Computed values

HSE06 hybrid DFT gives a Ga-on-As antisite defect neighboring a Ga-on-As antisite defect (Ga(As)–Ga(As)) in cubic GaAs a transition level ε(-/2-) measured from the VBM of 0.55 eV and a transition level ε(-/2-) measured down from the CBM of 0.80 eV.